First-principles data

Crystal, Space group, Method, Average volume per atom [Å³ per atom]
AlSb3S2Se4, Cm, DFT (r2SCAN), 38
CuGe2As3, Imm2, DFT (r2SCAN), 22